DFT results

| formula | system | theory | remark | result |
|---|---|---|---|---|
| Mg-doped layered hexagonal ZnO (25% of cation sites, layers held flat) | fully relaxed Zn36Mg12O48 supercell, one special quasi-random structure | r2SCAN+rVV10 | not checked against measurements | E − Ewz 59.7 meV per formula unit |
| Cl–Sr pair (neutral atoms, isolated) | lowest-energy electronic solution found, vs. two non-interacting atoms | scalar-relativistic r2SCAN | not checked against measurements | V(r = 0.5 Å) 1237.7 eV; V(r = 0.6 Å) 707.3 eV; V(r = 0.7 Å) 442.8 eV; V(r = 0.8 Å) 291.4 eV; V(r = 0.9 Å) 194.6 eV; V(r = 1 Å) 129.1 eV |
| oxygen-deficient ferroelectric o-phase HfO2 (Pca2_1), uncompensated, O-site vacancy fraction 3.12% | (001) film at 0% biaxial strain, Hf32O62 cell, lowest unconstrained path found for polarization reversal in 32 formula units | r2SCAN+rVV10 | not checked against measurements; a path that begins at a vacancy wasn't tried | ferroelectric switching barrier 39.6 meV per formula unit |
| C in place of one Ta atom 1.3 Å below the Al-terminated Al3Ta(110) surface | C relaxes off the site | RPBE on rescaled rev-vdW-DF2 geometries | the same calculation in rev-vdW-DF2 missed its lab check on pure metals | ΔE_sub for C replacing Ta, with μ(C) = E(CH4, gas) − 2 E(H2, gas) and μ(Ta) = E(solid Ta) per atom 4.77 eV; E_segr from a like site at 4.0 Å depth to this site (negative if exothermic) 0.05 eV |